Computed values

Ta4WRu3 [I4/mmm] by r²SCAN -> Im ε_inter at ħω = 0.5 eV 89, Im ε_inter at ħω = 0.75 eV 37, Im ε_inter at ħω = 1 eV 23, Im ε_inter at ħω = 1.25 eV 21, Im ε_inter at ħω = 1.5 eV 23, Im ε_inter at ħω = 2 eV 29
Ba2GeSe [Cmcm] by r²SCAN+rVV10 -> Im ε_inter at ħω = 0.5 eV 8.2, Im ε_inter at ħω = 0.75 eV 8.7, Im ε_inter at ħω = 1 eV 3.7, Im ε_inter at ħω = 1.25 eV 2.4, Im ε_inter at ħω = 1.5 eV 2.5, Im ε_inter at ħω = 2 eV 4.9
YAu4Ga [P2/m] by r²SCAN -> Im ε_inter at ħω = 0.5 eV 72, Im ε_inter at ħω = 0.75 eV 66, Im ε_inter at ħω = 1 eV 61, Im ε_inter at ħω = 1.25 eV 45, Im ε_inter at ħω = 1.5 eV 28, Im ε_inter at ħω = 2 eV 17
PdIn3Sn [C2/m] by r²SCAN -> Im ε_inter at ħω = 0.5 eV 117, Im ε_inter at ħω = 0.75 eV 79, Im ε_inter at ħω = 1 eV 56, Im ε_inter at ħω = 1.25 eV 42, Im ε_inter at ħω = 1.5 eV 36, Im ε_inter at ħω = 2 eV 24